diamond cubic elemental silicon, interstitial Ta, charge-state-specific ground-state geometry
functional: HSE06
remark: a charge isn't stable at this strain
defect level (0/-1) above E$_{v}$ with +2% biaxial strain in the (001) plane, in the energetically preferred orientation: 0.859 eV

zinc-blende boron monoarsenide, antisite As on the B sublattice paired with interstitial H, charge-state-specific ground-state geometry
functional: HSE06
remark: a charge isn't stable at this strain; not checked against measurements
defect level (0/-1) above E$_{v}$ with +2% biaxial strain in the (001) plane, in the energetically preferred orientation: 1.435 eV